Simulation summary

At the r2SCAN level, Sr2OIBr (Ima2) (+0.75% biaxial strain in the (100) plane) shows a lattice constant a of 6.343 Å, a lattice constant b of 12.60 Å, a lattice constant c of 7.649 Å, a density of 4.325 g/cm³, a mean distance to the nearest neighbour of 2.730 Å and a shortest distance from Br to its first shell of neighbours of 3.167 Å.